W(110) (clean surface), surface W atom (bonded to 10 W, and to Si and Cl of the adsorbate; 0.1 Å above the adsorbate-free surface's top heavy atom) beside reacted SiH3Cl (split into SiH3 (on W) and Cl (on W)), coverage 0.88 per nm² / r2SCAN on r2SCAN+rVV10 geometries (remark: other products may be lower) / ground-state partial charge on W from Bader analysis: 0.13 e / Bader charge on W in the core-hole state, including the charge of the hole: -0.48 e